When Pt2CuAl (Cmmm) is calculated with DFT (LDA), the density of states N(E) averaged over approximately EF ± 0.2 eV is 0.287 states/eV per atom, the average Fermi velocity is 7.774 10⁵ m/s and the energy difference ΔE with respect to the I4/mmm phase is 52.26 meV/atom.
When TiCo2Pt (P4/mmm) (under biaxial strain of -1.5% in the (001) plane) is calculated with LDA (VWN), the density of states N(E) averaged over approximately EF ± 0.2 eV is 0.980 states/eV per atom, the average Fermi velocity is 2.339 10⁵ m/s, the spin polarisation in the vicinity of the Fermi level is -53.78 % and the maximum spin magnetic moment on a single atom is 1.028 μB.